With DFT-r2SCAN, we obtain for the (100) surface of Pd5Ga3 (Pbam) (ending in Pd over Ga) an outer atoms move out from slab middle (Pd) of -0.23 Å.
With r2SCAN+U, we obtain for a (001) slab of MgNiO2 (I41/amd, tetragonal) (top layer MgNiO2, then MgNiO2) an outer atoms move out from slab middle (O) of 0.01 Å, an outer atoms move out from slab middle (Ni) of -0.04 Å and an outer atoms move out from slab middle (Mg) of -0.02 Å.
With DFT-r2SCAN, we obtain for a (011) slab of BaIn2O4 (P21/c, monoclinic) (top layer O (out of BaIn2O2), then BaIn2O (out of BaIn2O2) and 2 O) an outer atoms move out from slab middle (O) of 0.08 Å.
With DFT-r2SCAN, we obtain for a (001) slab of KLi3GeO4 (P-1, triclinic) (top layer O, then O and Li) an outer atoms move out from slab middle (O) of -0.18 Å.
Calculations on a (110) slab of Nb5Ga (Cmmm, orthorhombic) (top layer half a plane of Ga, then Nb) with DFT-r2SCAN yield an outer atoms move out from slab middle (Ga) of -0.28 Å.
Calculations on the (100) surface of FeSi2 (Cmce) (ending in Fe over 4 Si) with DFT-r2SCAN yield an outer atoms move out from slab middle (Fe) of -0.14 Å.
Calculations on a (130) slab of CaAlO(BO3) (Ccc2, orthorhombic) (top layer O, then O (out of 3 O), CaAl, AlO, O2B, 2 O (out of 3 O), O and CaB) with DFT-r2SCAN yield an outer atoms move out from slab middle (O) of -0.14 Å.
With r2SCAN+rVV10, we obtain for a (010) slab of CsScUSe5 (Cmcm, orthorhombic) (top layer 2 Se, then Cs) an outer atoms move out from slab middle (Se) of -0.02 Å.
Calculations on a (010) slab of CaPdIn4 (Cmcm, orthorhombic) (top layer half a plane of In, then In) with DFT-r2SCAN yield an outer atoms move out from slab middle (In) of -0.19 Å.
With r2SCAN+U, we obtain for a (010) slab of manganese(IV) selenite (P21/c, monoclinic) (top layer O, then O, Se, O and Mn) an outer atoms move out from slab middle (O) of 0.57 Å.
Calculations on a (100) slab of Ba3Zr2MoO9 (C2/m, monoclinic) (top layer half a plane of O, then BaZrO) with r2SCAN+U yield an outer atoms move out from slab middle (O) of 0.33 Å.
Calculations on a (001) slab of KBe2B3O7 (C2/c, monoclinic) (top layer O, then Be) with DFT-r2SCAN yield an outer atoms move out from slab middle (O) of -0.19 Å.
Calculations on a (111) slab of BaSeF (C2/m, monoclinic) (top layer Se, then F) with r2SCAN+rVV10 yield an outer atoms move out from slab middle (Se) of 0.07 Å.
Calculations on a (110) slab of L12 ZrRh3 (top layer half a plane of Rh, then ZrRh) with DFT-r2SCAN yield an outer atoms move out from slab middle (Rh) of -0.17 Å.
Calculations on a (150) slab of Bi2OS2 (Cmc21, orthorhombic) (top layer half a plane of O2S2, then Bi) with DFT-r2SCAN yield an outer atoms move out from slab middle (O) of -0.35 Å and an outer atoms move out from slab middle (S) of -0.01 Å.
Calculations on a (10-1) slab of CuSnF6 (P-1, triclinic) (top layer half a plane of F, then 2 F, CuSn, 2 F and 2 F) with DFT-r2SCAN yield an outer atoms move out from slab middle (F) of 0.10 Å.
With r2SCAN+rVV10, we obtain for a (011) slab of CuPt2F12 (P-1, triclinic) (top layer F, then F and F) an outer atoms move out from slab middle (F) of -0.04 Å.
Calculations on a (210) slab of Na4OI2 (I4/mmm, tetragonal) (top layer Na4OI2, then Na4OI2) with DFT-r2SCAN yield an outer atoms move out from slab middle (O) of -0.23 Å and an outer atoms move out from slab middle (I) of 0.04 Å.
Calculations on a (111) slab of Ni2FeGa (Fm-3m, cubic) (top layer half a plane of Ga, then Ni) with DFT-r2SCAN yield an outer atoms move out from slab middle (Ga) of -0.15 Å.
Calculations on the (100) surface of HfVSi (P4/nmm) (ending in HfVSi over HfVSi) with DFT-r2SCAN yield an outer atoms move out from slab middle (Hf) of -0.09 Å, an outer atoms move out from slab middle (V) of -0.11 Å and an outer atoms move out from slab middle (Si) of 0.05 Å.
Calculations on the (101) surface of Er5Au2Sb (I4/mcm) (ending in half a plane of Er over Er and Au) with DFT-r2SCAN yield an outer atoms move out from slab middle (Er) of -0.21 Å.
With DFT-r2SCAN, we obtain for a (010) slab of MgIn2F4 (C2/c, monoclinic) (top layer 2 In, then 2 F and MgF2) an outer atoms move out from slab middle (In) of -0.86 Å.
With DFT-r2SCAN, we obtain for a (010) slab of calcium metatantalate (C2/m, monoclinic) (top layer CaTa2O6, then CaTa2O6) an outer atoms move out from slab middle (Ca) of -0.25 Å and an outer atoms move out from slab middle (Ta) of -0.09 Å.
With DFT-r2SCAN, we obtain for a (100) slab of PdAuZn2 (P4/mmm, tetragonal) (top layer half a plane of Zn, then PdAu) an outer atoms move out from slab middle (Zn) of -0.33 Å.